ordered Sn0.375Ge0.5Si0.125 (Pmn21, No. 31) | r2SCAN+rVV10 | shear modulus μ: 42 GPa | modulus of elasticity in tension: 103 GPa
LaBe2N2 (lanthanum beryllium nitride) (P4/mbm, No. 127) | r2SCAN+rVV10 | V/N: 11.7 A^3/atom
LiC5 (C2/m), spin-orbit: if heavy | isotropic Eliashberg theory in r2SCAN | r2SCAN-based isotropic Migdal–Eliashberg critical temperature corrected for spin-orbit interaction where applicable: 1.7 K
InN (indium nitride) (Pnma, No. 62) | Meep, on r2SCAN with the gap of HSE06 | polarization extinction ratio (PER) of the wire grid at 193 nm: 34.8 dB | transmittance of the wire-grid polariser at a wavelength of 193 nm: 29 %
ErPt2 (Fd-3m), (111) surface | r²SCAN | surface formation energy: 1.67 J m-2
Sr3Al2Ge2 (strontium aluminum germanide) (Immm, No. 71) | r²SCAN | shear modulus μ: 33 GPa | modulus of elasticity in tension: 80 GPa
NaCuIn2Te4 (sodium copper indium telluride) (I-4, No. 82), temperature: 600, bands: hse06, carriers: holes, doping: 19 | perturbation theory (r2SCAN) | electronic contribution to the dielectric constant as entered in AMSET: 8.8
CuVMoO6 (copper vanadium molybdenum oxide) (C2, No. 5) | r²SCAN | maximum local magnetic moment: 0.41 μ_B | volume magnetization μ0M: 0.00 T
Ba2Sr2AsPH2 (P21) | r2SCAN+rVV10 | pressure derivative of the average refractive index (dn/dP): 25.92 10⁻³ per GPa | highest photoelastic stress coefficient: 18.92 per TPa | maximum acousto-optic figure of merit M2 for longitudinal waves: 48.89 10⁻¹⁵ s³/kg | Brillouin figure (n⁷p²/ρv)_max: 1270 10⁻⁹ m² s/kg
ZrBr2 (zirconium bromide) (P63/mmc, No. 194) | G0W0@r2SCAN | electron energy at the onset of rapid impact ionization from G0W0: 3.4 eV | theoretical G0W0 quasiparticle gap used in the ionisation rate calculation: 1.13 eV | onset energy of fast impact ionization for holes (G0W0): 5.6 eV | hot-electron lifetime 15 eV above the conduction band edge (G0W0): 0.51 fs
LaScP2O2N4 (C2/c), temperature: 300 | r²SCAN | κL along the highest-κ direction at 300 K (r2SCAN, BTE): 12.54 W/(m·K) | isotropic average of the lattice thermal conductivity tensor at 300 K without isotopic disorder (phonon Boltzmann equation, r2SCAN meta-GGA): 9.34 W/(m·K) | fractional four-phonon contribution to the inverse lifetime of heat-carrying phonons at 300 K from Boltzmann transport theory at the r2SCAN level: 3.9 % | phonon mean free path at 50% cumulative lattice thermal conductivity at 300 K (BTE, r2SCAN): 74.2 nm | BTE-calculated LTC along the a axis at 300 K using r2SCAN: 9.62 W/(m·K) | κ_lat,b (300 K, BTE, r2SCAN): 5.85 W/(m·K)
CdBe4Te5 (cadmium beryllium telluride) (I-4m2, No. 119), temperature: 300 | r2SCAN+rVV10 | κL along the highest-κ direction at 300 K (r2SCAN, BTE): 13.76 W/(m·K) | isotropic average of the lattice thermal conductivity tensor at 300 K without isotopic disorder (phonon Boltzmann equation, r2SCAN meta-GGA): 11.97 W/(m·K) | fractional four-phonon contribution to the inverse lifetime of heat-carrying phonons at 300 K from Boltzmann transport theory at the r2SCAN level: 10.8 % | phonon mean free path at 50% cumulative lattice thermal conductivity at 300 K (BTE, r2SCAN): 53.8 nm | BTE-calculated LTC along the a axis at 300 K using r2SCAN: 13.76 W/(m·K) | κ_lat,b (300 K, BTE, r2SCAN): 13.76 W/(m·K)
Sr2Ac3N3H4 (I4/mmm, No. 139) | r²SCAN | shear modulus μ: 37 GPa | modulus of elasticity in tension: 93 GPa
MgMoO4 (C2/m) | r²SCAN | V/N: 19.2 A^3/atom
rock-salt InP (Fm-3m), (110) surface | r²SCAN | surface formation energy: 0.62 J m-2 [expt.: InP (F-43m): surface energy 0.86 J/m² ((110) face, fracture surface energy)]
(121)-oriented Cs2RbInBiAs surface (Ima2, No. 46) | r2SCAN+rVV10 | surface formation energy: 0.30 J m-2
BeAl2SiAs4 (I-4) | r²SCAN | mass per unit volume: 3.89 g/cm³ | ΔE vs. competing phases: 16 meV per atom | atomisation energy per atom: 3.83 eV per atom
MgCu3H (magnesium copper hydride) (Pm-3m, No. 221) | anisotropic Eliashberg theory in PBEsol | anisotropic Eliashberg Tc: 25.6 K
GaP (gallium phosphide) (P42/mnm, No. 136), (201) slab | r²SCAN | surface formation energy: 0.79 J m-2 [expt.: GaP (F-43m): surface energy 2 J/m² (single crystal, (111) face, indentation bend fracture)]
Cu-Zn-Ga-Al compound Cu4ZnGa4Al3 (P-43m, No. 215) | r²SCAN | median-to-maximum ratio of the plasma frequencies along the three principal axes: 1 | solar absorptance of a flat surface: 25 % | light transmittance τv of a layer of thickness 10 nm under daylight illumination: 31 % | negative of the ratio of the real to the imaginary part of the permittivity at 633 nm: 0.60 | reflectance at 633 nm: 57 % | polarization contrast in reflectance at 633 nm: 0 points
Ba4SrRh2Pd2Ge4H5F (Imm2, No. 44) | r2SCAN, from the Fermi surface | ⟨ħω_p⟩: 2.51 eV
Tl9BiTe6 (I4/m) | r2SCAN+rVV10 | mass per unit volume: 9.00 g/cm³ | ΔE vs. competing phases: -18 meV per atom | atomisation energy per atom: 2.78 eV per atom
PF3 (Cm) | HSE06+D3 | theoretical energy band gap: 7.34 eV
AgCl2 (I41/amd) | r²SCAN | polarization contrast in reflectance at 633 nm: 15 points
Ca2CuNi2V3O12 (P21/c), temperature: 300 | Boltzmann equation in r2SCAN+U (remark: without scattering by spins) | κl,avg (300 K, phonon BTE, r2SCAN+U): 1.87 W/(m·K) | r2SCAN+U BTE phonon thermal conductivity κph in the direction of poorest heat conduction at 300 K: 1.69 W/(m·K) | κ_lat anisotropy ratio (max/min) at 300 K from BTE calculations using r2SCAN with a Hubbard U correction: 1.22
V4MoC4 (I4/m), spin-orbit: if heavy | phonons alone in r2SCAN, at 300 K | ρph(300 K): 41.20 μΩ cm | electron λ_mfp (300 K, r2SCAN, any SOC correction applied): 3.7 nm
B2 ScCu | r²SCAN | mass per unit volume: 5.32 g/cm³ | ΔE vs. competing phases: -36 meV per atom | atomisation energy per atom: 4.23 eV per atom | DOS at the Fermi level: 0.62 per eV per atom
KNbTe2 (P-6m2) | r2SCAN+rVV10 | formation energy: -0.80 eV per atom
NaNbTe2 (P63/mmc), temperature: 300 | r2SCAN+rVV10 | κL along the highest-κ direction at 300 K (r2SCAN, BTE): 5.39 W/(m·K) | isotropic average of the lattice thermal conductivity tensor at 300 K without isotopic disorder (phonon Boltzmann equation, r2SCAN meta-GGA): 4.42 W/(m·K) | fractional four-phonon contribution to the inverse lifetime of heat-carrying phonons at 300 K from Boltzmann transport theory at the r2SCAN level: 7.9 % | phonon mean free path at 50% cumulative lattice thermal conductivity at 300 K (BTE, r2SCAN): 19.6 nm | BTE-calculated LTC along the a axis at 300 K using r2SCAN: 5.39 W/(m·K) | κ_lat,b (300 K, BTE, r2SCAN): 5.39 W/(m·K)
InGa2As3 (I-4m2), temperature: 300 | r2SCAN+rVV10 | r2SCAN BTE lattice thermal conductivity along c at 300 K: 14.99 W/(m·K)
Ba3FeMoTcO9 (P4mm, No. 99) | r²SCAN | V/N: 13.2 A^3/atom
InV3O9 (C2/c) | r2SCAN+U | shear modulus μ: 21 GPa | modulus of elasticity in tension: 52 GPa